Simulation summary

crystal & space group & system & experiment & method & remark & result \\
\hline
TiSnPb₂O₆ & Pmm2 & - & - & DFT-r2SCAN & - & hole effective mass m_h* harmonically averaged over directions 0.605 m_0 \\
HgBa₂B₂O₆ & R3̄m & - & - & DFT-PBEsol & doubtful & hole effective mass m_h* harmonically averaged over directions 1.348 m_0 \\
RbMgScN2 & P-4m2 & - & - & DFT-r2SCAN & - & hole effective mass m_h* harmonically averaged over directions 1.612 m_0 \\
Au₃NaS₂ & Fd3̄m & - & - & DFT-PBE & - & hole effective mass m_h* harmonically averaged over directions 0.586 m_0 \\
ordered Zn₁.₅Cd₀.₅Sn₀.₅Si₀.₅O₄ & R3m & - & - & r2SCAN+D3(BJ)-ATM & doubtful & hole effective mass m_h* harmonically averaged over directions 2.125 m_0 \\
AlBAs₂ & Pmm2 & - & - & DFT (LDA) & doubtful: the gap is so narrow that the bands may be inverted & hole effective mass m_h* harmonically averaged over directions 0.440 m_0 \\
Al₂Hg₃S₆ & R3 & - & - & DFT-PBE & - & hole effective mass m_h* harmonically averaged over directions 0.636 m_0 \\
ordered W₀.₂₅Mo₀.₇₅S₂ & Pmm2 & +1.5% biaxial strain in the (010) plane & - & rev-vdW-DF2 & - & hole effective mass m_h* harmonically averaged over directions 0.693 m_0; total energy per atom referenced to zero strain 6.418 meV/atom; average of the two in-plane principal stresses (tension taken as positive) 3.958 GPa \\
Al₃YLa₂O₉ & Cmmm & - & - & DFT-PBE & - & hole effective mass m_h* harmonically averaged over directions 0.864 m_0 \\
Al₂BN₃ & P6₃mc & - & - & mBJ & - & hole effective mass m_h* harmonically averaged over directions 0.815 m_0 \\
spinel Al₂CdO₄ & Fd3̄m & - & - & DFT-PBE & doubtful & hole effective mass m_h* harmonically averaged over directions 0.732 m_0 \\
YNbO4 & Imm2 & - & - & DFT-PBE & doubtful & hole effective mass m_h* harmonically averaged over directions 4.934 m_0 \\
Cu2ScGaO4 & P-3m1 & - & - & DFT-PBEsol & doubtful & hole effective mass m_h* harmonically averaged over directions 1.251 m_0 \\
orthorhombic tridymite (SiO2) & C2221 & - & - & DFT-r2SCAN & doubtful & hole effective mass m_h* harmonically averaged over directions 2.360 m_0 \\
Cu₂AuI₃ & P3m1 & +2.4% uniaxial strain along [11-20] & - & PBE+D3(BJ) & doubtful: the differences between the cells may be largely numerical noise or rounding & hole effective mass m_h* harmonically averaged over directions 0.345 m_0 \\
K2TaNbO6 & P4/mmm & +5.4% shear strain between [001] and [100] & - & DFT-PBE & doubtful & hole effective mass m_h* harmonically averaged over directions 1.477 m_0 \\
ordered Hf₀.₅Ti₀.₅SiO₄ & Pmmm & -4.5% biaxial strain in the (010) plane & - & DFT-r2SCAN & - & hole effective mass m_h* harmonically averaged over directions 2.091 m_0; average of the two in-plane principal stresses (tension taken as positive) -38.02 GPa \\
LiCl & Fm3̄m & at 3 GPa & - & GLLB-SC & - & hole effective mass m_h* harmonically averaged over directions 1.151 m_0 \\
CuH₂N & I4̄ & at 2 GPa & - & optB88-vdW & - & hole effective mass m_h* harmonically averaged over directions 2.519 m_0 \\
ordered W₀.₅Mo₀.₅Se₂ & Pmmn & -0.5% biaxial strain in the (010) plane & - & PBE+D3(BJ) & - & hole effective mass m_h* harmonically averaged over directions 0.924 m_0; total energy per atom referenced to zero strain 0.764 meV/atom; average of the two in-plane principal stresses (tension taken as positive) -1.154 GPa \\
TiSiC₂ & P3m1 & - & - & GLLB-SC & doubtful & hole effective mass m_h* harmonically averaged over directions 0.605 m_0 \\
ordered Ge₁.₅Si₁.₅N₄ & C2 & +1% biaxial strain in the (010) plane & - & DFT-PBE & doubtful & hole effective mass m_h* harmonically averaged over directions 1.436 m_0 \\
YLiCs₂F₆ & Fm3̄m & - & - & DFT (LDA) & doubtful & hole effective mass m_h* harmonically averaged over directions 1.482 m_0 \\
ordered LiTa₀.₅Nb₀.₅O₃ & R3 & - & - & DFT-PBEsol & - & hole effective mass m_h* harmonically averaged over directions 2.075 m_0 \\
ordered Al₀.₈Ga₀.₂P₀.₈Sb₀.₂ & Cm & - & - & DFT-PBE & - & hole effective mass m_h* harmonically averaged over directions 0.350 m_0 \\
LiAsO₂ & P4mm & - & - & DFT (LDA) & doubtful & hole effective mass m_h* harmonically averaged over directions 1.091 m_0 \\
ordered Ga₀.₅Al₀.₅N & P3m1 & +2.4% biaxial strain in the (0001) plane, other dimensions held & - & GLLB-SC & - & hole effective mass m_h* harmonically averaged over directions 0.573 m_0 \\
In6AlP5As2 & R3m & +3% biaxial strain in the (0001) plane & - & DFT-PBEsol & doubtful: the gap is so narrow that the bands may be inverted & hole effective mass m_h* harmonically averaged over directions 0.730 m_0 \\
Zn₄PTe₂Br & Pmm2 & - & - & DFT-PBEsol & - & hole effective mass m_h* harmonically averaged over directions 0.357 m_0 \\
CdSn3Mg2O6 & P4mm & - & - & PBE+D3(BJ) & - & hole effective mass m_h* harmonically averaged over directions 1.199 m_0 \\
monoclinic NaOH & P2₁/m & -2% biaxial strain in the (001) plane & - & DFT-r2SCAN & doubtful & hole effective mass m_h* harmonically averaged over directions 1.478 m_0 \\
TiO2 & P42/nmc & at 8 GPa & TiO2 (anatase, I41/amd) at ambient pressure: hole mass = 0.8 m_e & DFT-PBE & doubtful & hole effective mass m_h* harmonically averaged over directions 1.110 m_0 \\